4H-SiC, F on the C site adjacent to a C monovacancy, 4H polytype, charge +3, C1 symmetry by PBEsol at r2SCAN's lattice → bond length F-Si (the shortest at the defect) 1.887 Å
Si, S substitutional adjacent to a F interstitial defect, charge +1, C1 symmetry by DFT (r2SCAN) → bond length F-Si (at the defect, 64-site cell, one k-point) 1.619 Å, mean distance from S to 3 Si neighbours (for the defect's S, 64-site cell, one k-point) 2.297 Å, net spin moment 0 μB